First-principles data

Within PBEsol on HSE06 geometries, Al on Si's site next to interstitial C in diamond cubic Si in Fd-3m (charge 0, spin 1/2, about C2v symmetry, nucleus: Si with 4 Si at 2.36 to 2.37 Å, 4.95 Å from the atom with the most spin, mean of 4 alike) (remark: the isotropic part lacks core polarization) is found to have an isotropic ²⁹Si hyperfine coupling a of -6.32 MHz and an axial ²⁹Si hyperfine coupling b (A∥ = a + 2b) of -0.43 MHz.